Computed values

At the r²SCAN ΔSCF on HSE06 geometries level, a Zr atom (bonded to 5 O at 2.00 to 2.13 Å; 2.4 Å from the defect's centre; 0.4 Å into the amorphous ZrO2 from the interface) at an O vacancy (charge 0; 2.0 Å into the amorphous Al2O3 from the interface) in a stack of all-amorphous ZrO2-on-Al2O3 stack (remark: atoms' shifts narrowly missed their lab check; one small model of the interface) shows a core-level Zr 3d binding-energy shift (relative to the mean line inside the amorphous ZrO2 without the defect) of -0.43 eV.
According to r²SCAN ΔSCF, a Zr atom (bonded to 7 O at 2.05 to 2.49 Å; 2.3 Å from the defect's centre; 3.0 Å into the orthorhombic Hf0.5Zr0.5O2 from the electrode's outer plane that the polarization points towards) at an O vacancy (2.1 Å into the orthorhombic Hf0.5Zr0.5O2 from the electrode's outer plane that the polarization points towards) in a stack of W(001)/o-Hf0.5Zr0.5O2/W(001) capacitor with an excess of 6.0 O/nm² (remark: atoms' shifts narrowly missed their lab check; one small model of the interface; the stack has a lower, rebuilt form; without the defect, a final state screened by an electron from the metal, up to 1 eV under the poorly screened one; a final state screened by an electron from the metal, up to 1 eV under the poorly screened one) has a core-level Zr 3d binding-energy shift (relative to the same atom without the defect) of 0.27 eV.
According to HSE06 ΔSCF on r²SCAN geometries, a pair made of a N-on-O substitution and a Zr-on-Sc substitution in C-type Sc2O3 (charge 0, on the Sc site with 6 O at 2.08 to 2.16 Å, atom: Zr with 1 N at 2.02 Å and 5 O at 2.09 to 2.19 Å, part of the defect) (remark: such values missed their lab check, which had only other elements) has a core-level Zr 3d binding-energy shift (relative to Zr on Sc's site at charge +1) of -1.10 eV.
According to PBEsol ΔSCF on r²SCAN geometries, a pair made of a Ge-on-La substitution and a Zr-on-La substitution in hexagonal La2O3 (charge +2, atom: Zr with 6 O at 2.10 to 2.20 Å, part of the defect) (remark: such values missed their lab check, which had only other elements) has a core-level Zr 3d binding-energy shift (relative to Zr on La's site at charge +1) of 0.09 eV.
According to PBEsol ΔSCF on r²SCAN geometries, a pair made of a La-on-Zr substitution and an O-site vacancy in HfZrO4 (Pc, monoclinic) (polar orthorhombic phase, Hf and Zr in alternate (001) planes, charge -3, on the O site with 2 Zr at 2.04 to 2.16 Å and 1 Hf at 2.13 Å, atom: Zr with 6 O at 2.11 to 2.35 Å, 2.1 Å from the defect) (remark: such values missed their lab check, which had only other elements) has a core-level Zr 3d binding-energy shift (relative to the perfect crystal) of -2.31 eV.
At the PBEsol ΔSCF on HSE06 geometries level, a Zr atom (bonded to 6 O at 2.01 to 2.15 Å; bonded to the added O; 3.7 Å into the amorphous ZrO2 from the SiO2/ZrO2 interface nearest the channel's lower face) at interstitial O (charge -2; 3.2 Å into the amorphous ZrO2 from the SiO2/ZrO2 interface nearest the channel's lower face) in a stack of ZrO2 on Si(001) with an interfacial SiO2 layer (remark: atoms' shifts narrowly missed their lab check; one small model of the interface; includes a wider rearrangement of the stack; without the defect, a final state kept from drawing electrons into an empty level; a final state kept from drawing electrons into an empty level) shows a core-level Zr 3d binding-energy shift (relative to the same atom without the defect) of -0.08 eV, an initial-state part of the Zr 3d shift (relative to the same atom without the defect) of -0.12 eV and a final-state (screening) part of the Zr 3d shift (relative to the same atom without the defect) of 0.04 eV.
According to LAK ΔSCF on r²SCAN geometries, a Zr atom (bonded to 6 O at 2.08 to 2.40 Å and 1 F at 2.15 Å; bonded to the added F; 2.8 Å into the orthorhombic Hf0.5Zr0.5O2 from the electrode's outer plane that the polarization points towards) at F on O's site (1.1 Å outside the electrode's outer plane that the polarization points towards) in a stack of orthorhombic Hf0.5Zr0.5O2 between TiN(111) electrodes (remark: atoms' shifts narrowly missed their lab check; one small model of the interface; includes a wider rearrangement of the stack; atoms move off their sites; the stack's own moments are left out; without the defect, a final state screened by an electron from the metal, up to 1 eV under the poorly screened one; a final state screened by an electron from the metal, up to 1 eV under the poorly screened one) has a core-level Zr 3d binding-energy shift (relative to the same atom without the defect) of -0.13 eV.
According to PBEsol ΔSCF on r²SCAN geometries, a Se-on-O substitution in monoclinic ZrO2 (P21/c, monoclinic) (charge +2, on the O site with 3 Zr at 2.05 to 2.16 Å, atom: Zr with 6 O at 2.02 to 2.18 Å and 1 Se at 2.96 Å, 2.3 Å from the defect) (remark: such values missed their lab check, which had only other elements) has a core-level Zr 3d binding-energy shift (relative to the perfect crystal) of 0.48 eV.